{"formula": "AlN (aluminium nitride)", "case": "C dopant on a N site, neutral, 1 unpaired electron, 1e20 defects/cm³", "xc": "r2SCAN + T-matrix and Boltzmann transport", "remark": "this method missed its lab check; leaves out scattering by the defect's spin or reorientation", "mean inverse phonon lifetime at 2 THz from defect-induced force-constant changes alone [ns⁻¹]": 15, "mean inverse phonon lifetime at 3 THz from defect-induced force-constant changes alone [ns⁻¹]": 170, "mean inverse phonon lifetime at 4 THz from defect-induced force-constant changes alone [ns⁻¹]": 310, "mean inverse phonon lifetime at 6 THz from defect-induced force-constant changes alone [ns⁻¹]": 120, "mean inverse phonon lifetime at 8 THz from defect-induced force-constant changes alone [ns⁻¹]": 72, "mean inverse phonon lifetime at 12 THz from defect-induced force-constant changes alone [ns⁻¹]": 61}